PET-OMAD-S (machine-learned potential) run on Ga4NP3 (space group P-4m2, no. 115), sheared by +6.75% between the [100] and [001] axes finished: energy relative to the unstrained cell = 16.48 meV/atom, shear stress = 4.423 GPa
GFN1-xTB (tight binding) run on WMo3S6Se2 (space group P3m1), +4.5% biaxial strain in the (0001) plane, other dimensions held (remark: doubtful: it relaxed to a cell whose proportions differ from the given one's by over 8%) finished: energy relative to the unstrained cell = 40.78 meV/atom, mean in-plane stress, positive in tension = 7.402 GPa
WC run on Zn2AsI (space group R3m, no. 160), biaxially strained by +1% in the (0001) plane finished: energy relative to the unstrained cell = 1.901 meV/atom, mean in-plane stress, positive in tension = 1.131 GPa
PET-OMat-S+D3(BJ) (machine-learned potential) run on In2SeS (space group R3m, no. 160), -0.75% axial strain in the [0001] direction finished: energy relative to the unstrained cell = 0.121 meV/atom, uniaxial stress, positive in tension = -0.167 GPa
DFT-PBEsol run on Y2ScInN4 (space group Cm, no. 8), biaxially strained by +2% in the (001) plane finished: energy relative to the unstrained cell = 9.930 meV/atom, mean in-plane stress, positive in tension = 5.451 GPa
DFT-r2SCAN run on CdHgSTe (space group P3m1, no. 156), biaxially strained by +1.6% in the (0001) plane finished: energy relative to the unstrained cell = 3.311 meV/atom, mean in-plane stress, positive in tension = 1.151 GPa
DFT-PBEsol run on anatase hafnia (space group I4_1/amd, no. 141), biaxially strained by +0.5% in the (001) plane finished: energy relative to the unstrained cell = 0.591 meV/atom, mean in-plane stress, positive in tension = 1.496 GPa
SevenNet-0 (machine-learned potential) run on In2Al2P3As (space group R3m), -3.6% biaxial strain in the (0001) plane finished: energy relative to the unstrained cell = 24.79 meV/atom, mean in-plane stress, positive in tension = -4.675 GPa
DFT-PBEsol run on In4GaAs2Sb3 (space group Cm, no. 8), biaxially strained by +0.75% in the (100) plane finished: energy relative to the unstrained cell = 0.952 meV/atom, mean in-plane stress, positive in tension = 0.674 GPa
SevenNet-l3i5 (machine-learned potential) run on CdIn2Se2Te2 (space group C2, no. 5), +3% axial strain in the [100] direction finished: energy relative to the unstrained cell = 3.653 meV/atom, uniaxial stress, positive in tension = 1.100 GPa
PET-MAD-S 1.6 (machine-learned potential) run on wurtzite aluminum nitride, biaxially strained by -0.5% in the (0001) plane finished: energy relative to the unstrained cell = 0.731 meV/atom, mean in-plane stress, positive in tension = -2.276 GPa
DFT-PBE run on hexagonal BaTiO3 (space group P63/mmc), -2% biaxial strain in the (0001) plane finished: energy relative to the unstrained cell = 10.75 meV/atom, mean in-plane stress, positive in tension = -6.415 GPa
PET-OMAD-S (machine-learned potential) run on SnGe (space group Imm2, no. 44), +1% (001) biaxial strain, out-of-plane dimension fixed finished: energy relative to the unstrained cell = 1.922 meV/atom, mean in-plane stress, positive in tension = 1.045 GPa
MACE-MPA-0 (machine-learned potential) run on Si2CGe (space group Pmn2_1, no. 31), sheared by +3.6% between the [001] and [010] axes (remark: doubtful: it relaxed to a cell whose proportions differ from the given one's by over 8%) finished: energy relative to the unstrained cell = 3.788 meV/atom, shear stress = 2.304 GPa
DFT-PBEsol run on CrPt2CoO4 (space group P-1, no. 2), +2.4% (010) biaxial strain, out-of-plane dimension fixed (remark: doubtful) finished: energy relative to the unstrained cell = 22.82 meV/atom
PET-OMat-S (machine-learned potential) run on Hf2ZrS6, atomically thin sheet, in-plane ε_xx = ε_yy = -1% finished: energy relative to the unstrained cell = 2.337 meV/atom, mean in-plane stress, positive in tension = -0.987 N/m
GFN1-xTB (tight binding) run on Ga5AlN6 (space group P31m, no. 157), biaxially strained by +1.5% in the (0001) plane finished: energy relative to the unstrained cell = 3.793 meV/atom, mean in-plane stress, positive in tension = 3.047 GPa
PET-OMAD-S (machine-learned potential) run on NiSi (space group Pmmn), +2.4% biaxial strain in the (001) plane finished: energy relative to the unstrained cell = 11.85 meV/atom, mean in-plane stress, positive in tension = 6.794 GPa
PET-MAD-S 1.6 (machine-learned potential) run on VIrSi2 (space group Pmc2_1, no. 26), biaxially strained by -2% in the (001) plane finished: energy relative to the unstrained cell = 5.908 meV/atom, mean in-plane stress, positive in tension = -2.977 GPa
PET-OMat-S (machine-learned potential) run on PtPd3Ni2Si3 (space group Amm2, no. 38), +2% axial strain in the [100] direction finished: energy relative to the unstrained cell = 1.121 meV/atom, uniaxial stress, positive in tension = 1.674 GPa
SevenNet-l3i5 (machine-learned potential) run on SiSn (space group Cm, no. 8), -1% axial strain in the [010] direction finished: energy relative to the unstrained cell = 0.589 meV/atom, uniaxial stress, positive in tension = -0.696 GPa
PET-OMat-S (machine-learned potential) run on W2MoO9 (space group P-3m1, no. 164), biaxially strained by +2% in the (0001) plane finished: energy relative to the unstrained cell = 10.07 meV/atom, mean in-plane stress, positive in tension = 5.507 GPa
DFT (LDA) run on B1 lead selenide, +1% (111) biaxial strain, out-of-plane dimension fixed finished: energy relative to the unstrained cell = 1.961 meV/atom, mean in-plane stress, positive in tension = 1.230 GPa
PET-OMat-S+D3(BJ) (machine-learned potential) run on wurtzite gallium nitride, biaxially strained by +1.5% in the (0001) plane finished: energy relative to the unstrained cell = 6.700 meV/atom, mean in-plane stress, positive in tension = 6.087 GPa